Computed values

crystal  space group  functional  surface energy [J/m2]
Ca3Ga2Te2O12 (112) surface  I4_1/acd, no. 142  DFT-r2SCAN  1.16